| formula | symmetry | case | theory | remark | result |
|---|---|---|---|---|---|
| A-type lanthanum oxide | - | lanthanum-site nickel, charge -2, spin 1/2, about C1 symmetry, nucleus: La with 7 O at 2.37 to 2.72 Å and 1 Ni at 3.02 Å, 3.02 Å from the atom with the most spin | DD-PBE0 on HSE06 geometries | hardly checked against measurements for such a metal; the isotropic part lacks core polarization | isotropic hyperfine constant a_iso of ¹³⁹La -5.50 MHz; ¹³⁹La dipolar hyperfine term A_dip (A∥ = A_iso + 2A_dip) -0.64 MHz |
| bilayer GaS (parallel, AbbA BccB stacking) | - | 8 GPa out-of-plane compression, bottom-to-top site notation, anions capitalized | HSE06 on r²SCAN+rVV10 geometries | not checked against measurements | E_VBM − E_vac(top) at 0.12 of the way from Γ to M -6.038 eV; layer-resolved VBM weight (layer 1, numbered bottom to top) 50 %; layer-resolved VBM weight (layer 2, numbered bottom to top) 50 %; EC(M) − E_vac,top -3.685 eV; proportion of the conduction-band-edge state localised in layer 1 from the bottom 43 %; proportion of the conduction-band-edge state localised in layer 2 from the bottom 57 % |
| ordered Hf0.5Zr0.5O2 | Pc | oxygen-site fluorine complexed with hafnium-site gallium, polar orthorhombic phase, Hf and Zr in alternate (001) planes, charge +1, spin 1/2, on the O site with 2 Hf and 1 Zr at a mean 2.11 Å, about C1 symmetry, nucleus: O with 1 Ga at 1.95 Å and 2 Zr at 2.05 to 2.20 Å, 2.76 Å from the atom with the most spin | hybrid DFT (HSE06) | a lower, rearranged state exists | a_iso(¹⁷O) -4.12 MHz; anisotropic part b of the ¹⁷O hyperfine interaction (A∥ = a_iso + 2b) -4.82 MHz; CQ(¹⁷O) -3.02 MHz; EFG asymmetry parameter η 0.68; local spin population from Voronoi analysis 0.025 electrons; PAW-sphere s spin population of the atom 0.001 electrons |
| tetragonal zirconium trialuminide | I4/mmm | freestanding 1.27 nm thick membrane with (110) surface orientation, made, D0₂₃, 9 atomic layers, symmetric Al termination | RPBE on rescaled r²SCAN geometries | - | g(EF), electronic density of states per atom at the Fermi level 0.297 states/(eV atom) |
| trigonal Ni2Al3 | P-3m1 | titanium diffusing by the vacancy mechanism, substitutional on the Al site, paired with V_Al | DFT (r2SCAN) | this method missed its lab check; an upper bound | Q at fixed vacancy concentration 0.70 eV |
| an extra Hf atom in hydrogenated amorphous silicon nitride (SiN:H) with 20% H | - | Fermi level at mid-gap | HSE06 on r²SCAN geometries | not checked against measurements; the glass is a bond-switching model; no lower charge was tried | thermodynamically stable charge state 0.00 e |
| rock salt GaN with Mg on 8.33% of the cation sites and Sn on 8.33% of the cation sites | - | stress-free, one quasi-random Ga40Mg4Sn4N48 cell | r²SCAN+rVV10 | the same calculation in HSE06 missed its lab check | theoretical electronic band gap (counting any defect levels) 1.5 eV |
| zinc blende ZnO co-doped with 8.33% Na and 8.33% Y on the cation sites | - | unstressed, disorder represented by a single Zn40Na4Y4O48 quasirandom cell | r²SCAN+rVV10 | - | V/N_cation 24.65 Å³ |
| silicon-I | - | gallium substitutional complexed with manganese at an interstitial site, charge +1, spin 5/2, about C3v symmetry, nucleus: Si with 3 Si at 2.35 to 2.40 Å, 1 Ga at 2.49 Å and 1 Mn at 2.71 Å, 2.71 Å from the atom with the most spin, mean of 3 alike | r²SCAN on HSE06 geometries | - | local spin population from Voronoi analysis 0.069 electrons |
| bixbyite yttrium oxide | - | oxygen-site phosphorus | DD-RSH-CAM | an unsure finite-size correction; the host's gap may be too wide; this method missed its lab check | (5+/7+) thermodynamic transition level above the valence band edge 2.37 eV; (5+/7+) thermodynamic transition level below the conduction band edge 4.71 eV |
| H transfer from adsorbed CH3OH to the Si/Ti-terminated C54-TiSi2(131) surface (unit cell with a < b < c) to give CH2OH* and H* | - | - | rev-vdW-DF2 | this method missed its lab check; the barrier may be too low, as DFT didn't follow the whole path | energy barrier for the surface reaction from the adsorbed initial state 1.05 eV; apparent activation energy relative to the gas-phase reactant -0.27 eV |
| rutile SnO2 | P42/mnm | Re on Sn's site, charge +2, spin 1/2, about D2h symmetry, nucleus: O with 1 Re at 1.90 Å and 2 Sn at 2.21 Å, 1.9 Å from the atom with the most spin, mean of 2 alike | hybrid DFT (HSE06) | - | a_iso(¹⁷O) 1.79 MHz; anisotropic part b of the ¹⁷O hyperfine interaction (A∥ = a_iso + 2b) 2.03 MHz; CQ(¹⁷O) 3.01 MHz; EFG asymmetry parameter η 0.52; local spin population from Voronoi analysis -0.013 electrons; Np↑ − Np↓ in the atom's PAW sphere -0.018 electrons |
| product complex (PC) for the ligand exchange In(C2H5)F2(g) + Zn(C2H5)2(g) → In(C2H5)2F(g) + Zn(C2H5)F(g) | - | total electron spin 0 | ωB97X-D3(BJ) | - | In-F bond length (bond that breaks during the reaction) 2.17 Å; indium-fluorine bond order from Mayer analysis for the bond that the reaction breaks 0.30; Zn-C bond length (bond that breaks during the reaction) 4.22 Å; zinc-carbon bond order from Mayer analysis for the bond that the reaction breaks 0.00; distance between the In and C atoms that become bonded in the reaction 2.13 Å; In-C Mayer bond order (bond formed by the reaction) 1.02 |
| amorphous Si2N2O surface with 1.7 NH2/nm², 3.4 OH/nm² and 3.4 NH/nm² | - | etch step (*NH)2(*O)Si(OH) + HCl(g) → (*NH)2SiCl(OH) + *OH (HCl breaking the Si-O back bond), at the Si atom initially bonded to two O (1.62, 1.66 Å) and two N (1.70, 1.73 Å), 1.66 Å bond cleaved, 1.18 nm² surface cell | r²SCAN+rVV10 | one patch of a glass that a learned potential made; one site of one small amorphous model; the saddle covers only a later part of the step; the surface is metastable, as it has a lower form | out-of-plane dipole change per cell at the transition state (relative to the surface before reaction, positive outwards) -0.13 e Å; Hirshfeld charge of the reacting O in the TS -0.19 e; Hirshfeld charge of the reacting Si in the TS 0.51 e; Hirshfeld charge of the reacting Cl in the TS -0.18 e; Hirshfeld charge of the reacting H in the TS 0.17 e |
| gallium zinc oxide (amorphous, 2 Ga per 1 Zn) | - | O atom (bonded to 3 Ga; 3.14 Å from the defect) at interstitial H (charge +1; as a hydroxyl; nearest metals Ga at 2.3 Å, Zn at 2.4 Å, Ga at 2.5 Å, Ga at 2.5 Å and Zn at 2.6 Å) | DFT (r2SCAN) | not checked against measurements; a learned potential made the glass; without the cell's charged background, about 0.2 eV higher per unit of positive charge; with the core hole its sign may differ | O 1s XPS binding energy shift (initial-state approximation) referenced to the mean of all O sites in the defect-free film 0.44 eV; initial-state O 1s core-level shift (CLS) from the same atom's binding energy in the pristine structure -0.04 eV |
| indium zinc oxide (amorphous, 5 In per 1 Zn) | - | metal atom (of those within 4 Å) whose 1s level changes most at interstitial H (charge +1) | r²SCAN ΔSCF | not checked against measurements; a learned potential made the glass; without the cell's charged background, about 0.2 eV higher per unit of positive charge; some sites include a lasting rearrangement of the glass | average In 3d binding energy shift for 21 sites occupied by In, with respect to the In average in the defect-free film 0.12 eV; min. ΔBE(In 3d) (21 In sites, vs. mean In BE of the defect-free film) -0.37 eV; XPS binding-energy shift of In 3d from the indium average in the defect-free film (highest value among 21 sites where the probed atom is In) 0.40 eV; In 3d BE shift vs. the defect-free film's In mean (average of the 3 sites with 4 O as bonded neighbors) 0.25 eV; In 3d BE shift vs. the defect-free film's In mean (average of the 11 sites with 5 O as bonded neighbors) 0.22 eV; In 3d BE shift vs. the defect-free film's In mean (average of the 7 sites with 6 O as bonded neighbors) -0.09 eV |
| gas-phase reaction Ru(C2H5)Cp(CO)2 + Si(OH)(OSiH3)3 → Ru(C2H5)(OH)(CO)2 + Si(OSiH3)3(cyclo[CHCHCHCHCH]) | - | second reactant: a molecular model of a lone silanol; surface modeled: silica | transition-state theory with Eckart tunneling on ωB97M-V//ωB97X-D3(BJ) | not checked against measurements; another of the model's groups binds in the highest saddle, which may lie too low | log10 rate constant (cm3 molecule-1 s-1, 100 °C, high-P limit) -48.1; log10 rate constant (cm3 molecule-1 s-1, 200 °C, high-P limit) -39.9; log10 rate constant (cm3 molecule-1 s-1, 300 °C, high-P limit) -34.9; log10 rate constant (cm3 molecule-1 s-1, 400 °C, high-P limit) -32.2 |
| surface reaction SiH2Cl2* → SiH2Cl* + Cl* over CoSi(100) (Co/Si termination) at a Me-amd coverage of 3.2 per nm² | - | 1.56 nm² cell, Me-amd: N,N'-dimethylacetamidinate | RPBE//rev-vdW-DF2 | the layer has a lower arrangement that the search missed; any barrier to entering the layer is left out | apparent activation energy relative to the gas-phase reactant 2.14 eV |
| Ge–Ge scission by HF in aqueous media (germanium modeled as the Ge(GeH3)(OH)2–GeH3 cluster) | - | 1 M etchant, 6 more waters treated explicitly, associative channel | PBE0-D3(BJ)/SMD//B3LYP-D4 | this method missed its lab check; the change with temperature is unreliable; ωB97M-V's barriers for Ge and SiGe are far above those from measured etch rates | decadic logarithm of the Eyring–Polanyi rate per bond in s⁻¹ at 80 °C with etchant at 1 mol dm⁻³ -7.6 |
| reaction Al(CH3CH(CH2)CH3)3* → Al(CH3CH(CH2)CH3)2* + CH3CH(CH2)CH3* on Al-terminated RuAl(100) precovered with 1.2 dmbd per nm² | - | 1.61 nm² cell, dmbd: 2,3-dimethylbutadiene | r²SCAN+rVV10//rev-vdW-DF2 | the same calculation in rev-vdW-DF2 missed its lab check on clean surfaces' barriers | energy barrier for the surface reaction from the adsorbed initial state 1.15 eV |
| aqueous-phase ligand substitution [Zn(H2O)6]²⁺ + C5H7NO4²⁻ → [Zn(C5H7NO4)(H2O)3] + 3 H2O | - | ligand, in any protonation state: L-glutamate | ωB97M-V/C-PCM//B3LYP-D4 with no outer waters | the same calculation in ωB97M-V/SMD missed its lab check | log10 K_assoc at T = 25 °C 22.0 |
| hydrogen-terminated germanium (111) surface with a single hydrogen atom on every outermost germanium atom | - | ordered monolayer of the alkene C10H20 (Ge-H* + R-CH=CH2 → Ge-CH2CH2R*, R = octyl), 3.61 molecules/nm², 1 per cell | rev-vdW-DF2 | - | n(gauche) for the tail bonds 0 per cell; average number of bonds to the surface 1 per molecule; bond length between the molecule's anchoring C atom and the substrate Ge 2.01 Å |
| K adsorbed on free-standing monolayer 1T-SnSe2 | - | - | hybrid DFT (HSE06) | depends on the cell's size; not checked against measurements | binding energy of the free neutral atom to the sheet (positive if bound) 2.63 eV |
| amorphous In-Ga-Zn oxide (In:Ga:Zn = 1:1:2) | - | In atom (bonded to 6 O at 2.13 to 2.29 Å), defect-free, quenched sample 8 | r²SCAN with semicore states | such values missed their lab check, which had only other elements; a learned potential made the glass | QCC C_Q for In-115 156 MHz |
| (0001)-oriented wurtzite AlN between shorted (111)-oriented platinum electrodes | - | 8 cation planes thick, fcc Pt strained to fit the film, abrupt single-domain model, with 1/3 N added for each outermost cation at its top interface, polarized away from the top interface | LDA on r²SCAN+rVV10 geometries | not checked against measurements; an electrode reconstructed; an electrode reconstructed in the reference capacitor | electron barrier shift ΔΦe at the upper interface (nonstoichiometric minus stoichiometric) -0.84 eV |
| Si0.5Ge0.5(100)-(2×1), with one Cl on each dimer atom | - | etch step (*Ge)SiCl3 + Cl(g) → *Ge• + SiCl4(g) (Cl• breaking the last Si-Ge back bond, from the Si side; once the site has reacted with 2 Cl2), at a site where one Si atom starts bonded to Cl at 2.07, Cl at 2.07, Cl at 2.09, Cl at 2.68, Ge at 2.55 Å, 1.22 nm² cell | RPBE//r²SCAN+rVV10 | r2SCAN+rVV10 missed its lab check on barriers; includes the strain of a crowded layer; one random arrangement of the alloy; other bonds change too; semilocal DFT tends to lower or remove radicals' barriers | ETS − E_products(ads) 5.93 eV |
| gas-phase dissociation MnCp(C2Me2)(CO)⁺ → MnCp(CO)⁺ + MeC≡CMe | - | C2Me2: 2-butyne | ωB97M-V//ωB97X-D3(BJ) | not checked against measurements; a ground state's spin is unsure | energy of dissociation at 0 K 0.83 eV |
| the reaction AlCl2I* → AlCl2* + I* on Al-terminated NiAl(100) | - | - | harmonic transition-state theory on optB88-vdW//rev-vdW-DF2 | the same calculation in rev-vdW-DF2 missed its lab check on barriers | log10(kf/s⁻¹) at 200 °C 11.0; log10(kf/s⁻¹) at 300 °C 11.3; log10(kf/s⁻¹) at 400 °C 11.5; log10 kb (s⁻¹ per site, unit coverages) at 300 °C 10.1; log10 of the probability of reaction per surface impingement from the gas at 300 °C 0.0 |
| interstitial-type O defect near the interface of an orthorhombic Hf0.5Zr0.5O2(100) layer on non-crystalline SiO2 | - | located 1.3 Å inside the amorphous SiO2 layer from interface 1, coordinated by 1 O + 1 Si at charge 0 and by 1 Hf + 1 Si at charge -2 | DFT (r2SCAN) | one site in one model; shallow levels aren't counted | preferred charge state with EF at the top of the valence band of orthorhombic Hf0.5Zr0.5O2 0.00 e; thermodynamically stable charge state at EF = E_CBM of orthorhombic Hf0.5Zr0.5O2 -2 e |
| hexagonal vanadium nitride | P-6m2 | Os dissolved, Δμi ≤ 0 and vacancy E_f ≥ 0 as the only bounds on the rich limits, no limits from other compounds | PBEsol on r²SCAN geometries | the same calculation in r2SCAN missed its lab check; this route is in doubt | equilibrium activation energy for diffusion by the N vacancy mechanism, relative to its most stable site (V-rich limit) 7.92 eV; equilibrium Ea for N-vacancy-assisted diffusion from the ground-state site, N-rich 16.19 eV |
| indium zinc oxide (amorphous, 1 In per 3 Zn) | - | O atom (bonded to 2 In and 2 Zn; 3.17 Å from the defect) at an O vacancy holding one H (charge +1; as H on metal; the missing O was bonded to 1 In and 3 Zn; nearest metals Zn at 1.8 Å, Zn at 2.0 Å, In at 2.4 Å, Zn at 2.5 Å and Zn at 3.0 Å) | DFT (r2SCAN) | such values missed their lab check; a learned potential made the glass | C_Q (e²qQ/h) of ¹⁷O -3.13 MHz; EFG asymmetry parameter η 0.37 |
| Zn replacing Al near the interface of an amorphous Al2O3 layer on amorphous InGaZnO4 | - | distance to interface 1 = 0.9 Å, in a-Al2O3, O coordination number 4 | DFT (r2SCAN) | one site in one model; one charge is only metastable; the glass itself may hold the carrier; includes a wider rearrangement of the stack; not converged with the cell's size; the same calculation in HSE06 missed its lab check | (0/-1) charge transition level above the VBM of amorphous InGaZnO4 0.28 eV |